Calculated properties

| Formula | Case | Method | Remark | Bulk-referenced ionization potential (average of the two surfaces) [eV] |
|---|---|---|---|---|
| a free-standing (11-20) film of 12 cation layers cut from hexagonal (P-3m1) La2O3 | indexed on a 3.9 × 3.9 × 6.1 Å cell, bare | r2SCAN+rVV10 | the same calculation in HSE06 missed its lab check; the k-mesh can miss a band edge | 4.36 |